* oxygen-vacancy–sulfur complex near the interface of an amorphous HfO2 film on amorphous In2O3, 2.0 Å into the amorphous HfO2 from interface 1: r2SCAN (remark: one site in one model; a lower state of another sort isn't counted; a lower structure may be missing; includes a wider rearrangement of the stack; not checked against measurements) ΔE_pass vs. orthorhombic S8 (exothermic < 0), E_F at midgap of a-In2O3 -2.07 eV, passivation reaction energy ΔE (reactant H2S, product H2, negative if exothermic), E_F at amorphous In2O3 midgap -1.79 eV